Calculated properties

- Co2NiCu3 (P-3m1): DFT-PBEsol electronic density of states near the Fermi level (within about 0.4 eV) 0.866 states/eV per atom, spin polarization near the Fermi level -60.16 %, maximum site-projected spin moment 1.673 μ_B
- TaWMo2 (Cmm2), Ti substituting for Ta, 11.1% Ti: DFT-r2SCAN electronic density of states near the Fermi level (within about 0.4 eV) 0.503 states/eV per atom
- C4 Nb1 Ti3 (Pmmm, No. 47): DFT-r2SCAN electronic density of states near the Fermi level (within about 0.4 eV) 0.225 states/eV per atom
- C1 Ta1 Zr2 (P6_3/mmc, No. 194): DFT-r2SCAN electronic density of states near the Fermi level (within about 0.4 eV) 0.774 states/eV per atom
- Ca3 Nb1 O4 (Pm-3m, No. 221), Na-on-Ca substitution, 1 in every 12 substituted: DFT-PBE electronic density of states near the Fermi level (within about 0.4 eV) 0.382 states/eV per atom
- La1 Mg7 (P4/mmm, No. 123), neutral Mg vacancy (site 2 of 4), (001)-oriented, in-plane biaxial strain of +2%, supercell size 64 atoms: DFT-r2SCAN electronic density of states near the Fermi level (within about 0.4 eV) 0.510 states/eV per atom
- Nb1 S3 Se3 W2, neutral Se vacancy (next to 3 W) in a sheet, supercell size: 27 atoms: RPBE electronic density of states near the Fermi level (within about 0.4 eV) 0.362 states/eV per atom
- Cr1 Se8 Ta3, 2D sheet: DFT (LDA) electronic density of states near the Fermi level (within about 0.4 eV) 0.374 states/eV per atom, spin polarization near the Fermi level -10.04 %, maximum site-projected spin moment 1.584 μ_B
- Ge2 Ir1 Ni1 Pd2 (P2_1/m, No. 11): DFT-PBE (remark: doubtful) electronic density of states near the Fermi level (within about 0.4 eV) 0.396 states/eV per atom
- C1 Ge1 Si6 (R3, No. 146): DFT-r2SCAN electronic density of states near the Fermi level (within about 0.4 eV) 0.112 states/eV per atom
- Ge2 Ni1 Pt1 (Pmn2_1, No. 31): DFT-PBEsol electronic density of states near the Fermi level (within about 0.4 eV) 0.319 states/eV per atom
- MnP-type nickel monogermanide, (0 1 0) facet, 7.0 Å thick layer: DFT-PBE electronic density of states near the Fermi level (within about 0.4 eV) 0.552 states/eV per atom